Simulation summary

| Formula | Space group | Functional | Volume [Å³/atom] |
|---|---|---|---|
| Ag4CdAl3 | P3m1 | DFT (r2SCAN) | 17.1 |
| LiAuAl | F-43m | DFT (r2SCAN) | 18.1 |
| Mg4CdTe5 | P3m1 | r2SCAN+rVV10 | 33.7 |
| trigonal Hf₅TlB₈Bi | #156 | DFT-PBEsol | 12.8 |